Crystal	Symmetry	Theory	Remark	ΔH_mix relative to ZrNH (P4/nmm) and TiNH (P4/nmm) [meV atom⁻¹]
ZrTi3N4H4	I4mm	MS0	doubtful: it includes the strain energy of another functional's geometry	15.41
H2N2TiZr	P4mm	MS0	doubtful: it includes the strain energy of another functional's geometry	29.79